transition-state theory on HSE06-D3(BJ)//r²SCAN+rVV10 predicts that the reaction O-H* + HfCp2Me2 → O-Hf(C5H5)2Me* + CH4 (HfCp2Me2 = bis(cyclopentadienyl)dimethylhafnium) at a full inhibitor layer of (dimethylamino)trimethylsilane (bound by SiMe3(NMe2) + H* → SiC3H9* + C2H7N; 2.8 per nm²), less one molecule per cell, on a-SiO<sub>2</sub> with an OH site density of 4.1 sites/nm² (lateral cell area 1.45 nm², under 10 Pa of gas) (remark: not checked against measurements; one patch of a glass that a learned potential made; the slab has a lower form; with estimated vibrations) has a Arrhenius activation energy of the reaction from the adsorbed state (250 °C) of 1.07 eV, a log10 of the rate constant of the reaction from the adsorbed state in s⁻¹ (250 °C) of 1.2, a log10 of the reverse rate constant in s⁻¹ (250 °C) of -8.5 and a log10 of the reaction probability per collision (250 °C) of -9.4.

transition-state theory on r²SCAN+rVV10 gives the reaction Ru(dmbd)(CO)3 → C9H9O3Ru* + H* (by C-H scission; Ru(dmbd)(CO)3 = tricarbonyl(2,3-dimethylbutadiene)ruthenium) at a full inhibitor layer of acetic acid (bound by AcOH → C2H3O2* + ½ H2; 7.6 per nm²), less one molecule per cell, on Ru (0001), bare (lateral cell area 1.57 nm², under 10 Pa of gas) (remark: not checked against measurements; with estimated vibrations) a Arrhenius activation energy of the reaction from the adsorbed state (250 °C) of 1.98 eV, a log10 of the prefactor of the reaction from the adsorbed state in s⁻¹ (250 °C) of 11.7, a log10 of the rate constant of the reaction from the adsorbed state in s⁻¹ (250 °C) of -7.3 and a log10 of the reaction probability per collision (250 °C) of -21.7.

transition-state theory on HSE06-D3(BJ)//r²SCAN+rVV10 gives the reaction N-H* + MoCl5 → N-MoCl4* + HCl at a full inhibitor layer of pinacolborane (bound by HBpin + H* → BC6H12O2* + H2; 1.7 per nm²) on NH<sub>2</sub>/NH-terminated amorphous Si<sub>3</sub>N<sub>4</sub> (4.3 NH<sub>2</sub>/nm², 4.3 NH/nm²) (lateral cell area 1.16 nm², under 10 Pa of gas) (remark: not checked against measurements; its edge-sharing tetrahedra may be unusually reactive; its electronic state is in doubt; one patch of a glass that a learned potential made; the slab has a lower form; with estimated vibrations) a Arrhenius activation energy of the reaction from the adsorbed state (400 °C) of 0.79 eV and a log10 of the rate constant of the reaction from the adsorbed state in s⁻¹ (400 °C) of 5.7.

transition-state theory on rev-vdW-DF2//r²SCAN+rVV10 gives the reaction [C2H3O2]* + Mo(CO)6 → [C2H3O2]Mo(CO)5* + CO at a full inhibitor layer of acetic acid (bound by AcOH + OH* → C2H3O2* + H2O; 5.4 per nm²) on a-Al<sub>2</sub>O<sub>3</sub> with an OH site density of 7.2 sites/nm² (lateral cell area 1.11 nm², under 10 Pa of gas) (remark: not checked against measurements; one patch of a glass that a learned potential made; the reference layer relaxed to a lower form; the slab has a lower form; with estimated vibrations) a Arrhenius activation energy of the reaction from the adsorbed state (250 °C) of 1.30 eV, a log10 of the rate constant of the reaction from the adsorbed state in s⁻¹ (250 °C) of 0.5, a log10 of the reverse rate constant in s⁻¹ (250 °C) of 6.8 and a log10 of the reaction probability per collision (250 °C) of -13.1.

transition-state theory on rev-vdW-DF2//r²SCAN+rVV10 gives the reaction [C2H3O2]* + AlMe2(OiPr) → Me* + [C2H3O2]AlMe(OiPr)* (AlMe2(OiPr) = isopropoxodimethylaluminium) at a full inhibitor layer of acetic acid (bound by AcOH → C2H3O2* + ½ H2; 7.4 per nm²) on W (110), bare (lateral cell area 1.48 nm², under 10 Pa of gas) (remark: not checked against measurements; a higher saddle may lie on the way; from a constrained structure, not a true saddle; with estimated vibrations) a Arrhenius activation energy of the reaction from the adsorbed state (250 °C) of 2.09 eV, a log10 of the rate constant of the reaction from the adsorbed state in s⁻¹ (250 °C) of -7.1, a log10 of the reverse rate constant in s⁻¹ (250 °C) of 10.9 and a log10 of the forward rate per site in s⁻¹, ignoring the reverse reaction (250 °C) of -10.5.

transition-state theory on r²SCAN+rVV10 gives the reaction Ru(tmm)(CO)3 → Ru(tmm)(CO)2* + CO* (Ru(tmm)(CO)3 = tricarbonyl(trimethylenemethane)ruthenium) at a full inhibitor layer of butanethiol (bound by BuSH → C4H9S* + ½ H2; 5.6 per nm²), less one molecule per cell, on clean TiN(100) (lateral cell area 1.78 nm², under 10 Pa of gas) (remark: not checked against measurements; a structure isn't fully relaxed; an upper limit; from a constrained structure, not a true saddle; the inhibitors move aside, over an unknown barrier; the reference layer relaxed to a lower form; the true top may be higher; with estimated vibrations) a Arrhenius activation energy of the reaction from the adsorbed state (250 °C) of 2.56 eV, a log10 of the prefactor of the reaction from the adsorbed state in s⁻¹ (250 °C) of 11.3, a log10 of the rate constant of the reaction from the adsorbed state in s⁻¹ (250 °C) of -13.4 and a log10 of the reaction probability per collision (250 °C) of -27.7.